formula	space group	system	method	remark	surface energy γ [J/m²]
(10-10)-oriented Ca₃AuIn₃Ge₂ surface	P-62m	d_slab = 19.0 Å	hybrid DFT (HSE06)	doubtful: it includes the strain energy of another functional's geometry	0.84
(10-11)-oriented RuNi₂Cu₂ surface	R-3m	d_slab = 4.4 Å	hybrid DFT (HSE06)	doubtful: it includes the strain energy of another functional's geometry	2.16
(11-20)-oriented Co₂Pd₃Ni₂ surface	R3m	d_slab = 6.5 Å	EAM (force field)	-	1.83
(110)-oriented TaPt₂ surface	I4/mmm	d_slab = 4.8 Å	DFT-PBEsol	-	1.99
(110)-oriented MoAl surface	Fd-3m	d_slab = 6.5 Å	DFT (LDA)	doubtful: it includes the strain energy of another functional's geometry	2.49
(11-20)-oriented Hf₄GePN₂ surface	P-6m2	d_slab = 8.2 Å	DFT (r2SCAN)	-	1.87
(10-10)-oriented Sc₃CoIn₃Ge₂ surface	P-62m	d_slab = 6.1 Å	DFT (LDA)	doubtful: it includes the strain energy of another functional's geometry	1.25
(110)-oriented Zr₃Fe₂Ir surface	P4/mmm	d_slab = 6.8 Å	DFT-PBEsol	-	2.07